Computed values

Task: estimate the mBEEF result for Ca2CdTeO6 (Fm-3m).
Answer: hole effective mass (harmonic mean over directions) 1.363 mₑ

Q: What does optB88-vdW give for Zr3S2Se4 (P3m1)?
A: The hole effective mass (harmonic mean over directions) is 0.265 mₑ.

Task: estimate the MGGAC result for YIn2GaN4 (Pm) (remark: doubtful).
Answer: hole effective mass (harmonic mean over directions) 1.994 mₑ

Q: What does r²SCAN+D3(BJ)-ATM give for CaAl2SiGeO8 (P3) (remark: doubtful)?
A: The hole effective mass (harmonic mean over directions) is 5.641 mₑ.

Q: What does LDA give for BeGePAs (Cc)?
A: The hole effective mass (harmonic mean over directions) is 0.217 mₑ.

Task: estimate the LDA result for BiScO2S (P4mm).
Answer: hole effective mass (harmonic mean over directions) 0.633 mₑ, Hill shear modulus 26.74 GPa, Young's modulus E in the Hill approximation 74.04 GPa, stiffness matrix element C11 189.4 GPa and stiffness matrix element C12 84.47 GPa

Task: estimate the LDA result for K2GaScO4 (P2/m) (remark: doubtful).
Answer: hole effective mass (harmonic mean over directions) 1.014 mₑ

Q: What does WC give for Mg2YNbO6 (R3) (remark: doubtful)?
A: The hole effective mass (harmonic mean over directions) is 3.910 mₑ.